According to r2SCAN+rVV10, C₁₄H₁₄N₄O₂ [P1̄] has an occupation n_2p per C atom of 2.7, a VBM-referenced center of mass of the occupied C 2p partial DOS of -4.81 eV, an occupation n_1s per H atom of 0.7, a VBM-referenced center of mass of the occupied H 1s partial DOS of -5.23 eV, an occupation n_2p per O atom of 4.6 and a VBM-referenced center of mass of the occupied O 2p partial DOS of -3.08 eV.

At the r2SCAN+rVV10 level, La4Sb3 [I-43d] shows an occupation n_5p per Sb atom of 3.6 and an occupied Sb 5p band centre relative to E_F of -2.55 eV.